{"formula": "Rb2Ca2AsSb", "sg": "P4mm", "case": "+1.5% biaxial strain in the (001) plane", "xc": "PBEsol+D3(BJ)", "E(ε) − E(0) [meV per atom]": 1.762, "average of the two in-plane principal stresses (tension taken as positive) [GPa]": 0.557}